Computed values

crystal; system; functional; remark; energy change on moving the defect from bulk Al3Sc to the boundary (negative if energetically favourable) [eV]
diffusion of the interstitial C along the coincidence interface of Al3Sc(111) with two sheets of graphene; graphene strained by 1.8% and 1.8% to fit a 3:16 surface-cell match at 30° rotation; RPBE+D4; "the same calculation in r2SCAN missed its lab check; an idealized interface"; -0.59